With PBEsol, we obtain for mercuric cyanamide in R-3m, no. 166 a single-crystal elastic constant C11 of 94.25 GPa, a single-crystal elastic constant C12 of 72.15 GPa, a single-crystal elastic constant C13 of 76.51 GPa, a single-crystal elastic constant C33 of 208.6 GPa, a single-crystal elastic constant C44 of 7.58 GPa and a highest phonon frequency at q = 0 for the cell used in the calculation of 1940 cm-1.
Calculations on Sc2LiNaS4 in P3m1, no. 156 (m/n superlattice, m = 1, n = 1) with MACE-MPA-0 (machine-learned potential) yield a single-crystal elastic constant C11 of 113.4 GPa, a single-crystal elastic constant C12 of 30.29 GPa, a single-crystal elastic constant C13 of 20.43 GPa, a single-crystal elastic constant C33 of 92.52 GPa, a single-crystal elastic constant C44 of -24.45 GPa and a highest phonon frequency at q = 0 for the cell used in the calculation of 391.4 cm-1.